DFT results

Os₂ThB₂(111) surface (Fddd) / RPBE / RPBE molecular adsorption energy of N₂ -0.74 eV
GaBa₃O(110) surface (Pm3̄m) / RPBE / RPBE molecular adsorption energy of N₂ -0.39 eV
NiFeTa₂Ge₂(120) surface (Pmn2₁) / RPBE / RPBE molecular adsorption energy of N₂ -0.36 eV
Mo₂P(011) surface (P2₁/m) / RPBE / RPBE molecular adsorption energy of N₂ -0.75 eV
Ni₄ScGe(010) surface (Cmmm) / RPBE / RPBE molecular adsorption energy of N₂ -0.20 eV
Fe₇Mn₂Si₃(010) surface (P1̄) / RPBE / RPBE molecular adsorption energy of N₂ -0.46 eV
orthorhombic Fe3B (Pnma), (011) surface / RPBE / RPBE molecular adsorption energy of N₂ -0.50 eV